Computed values

At the r2SCAN+rVV10 level, C10H18Cl2CoN6 [P-1] shows a valence-band hole effective mass at an angle of 4° to a of 15 mₑ and an effective mass of holes at 11° to the ac-plane normal of 37 mₑ.

According to r2SCAN meta-GGA, In2 O3 [Pnma, orthorhombic] has a hole effective mass along [100] of 1.5 mₑ, a hole effective mass along [010] of 3.9 mₑ and a hole effective mass along [001] of 5.0 mₑ.

According to r2SCAN+rVV10, Cl5 Fr4 K1 [Immm, orthorhombic] has a hole effective mass along [010] of 3.2 mₑ, a hole effective mass along [100] of 7.8 mₑ and a hole effective mass along [001] of 38 mₑ.

At the r2SCAN meta-GGA level, Ba3 O13 P4 [P1, triclinic] shows a valence-band hole effective mass at an angle of 19° to a of 9.0 mₑ and an effective mass of holes at 19° to the ac-plane normal of 32 mₑ.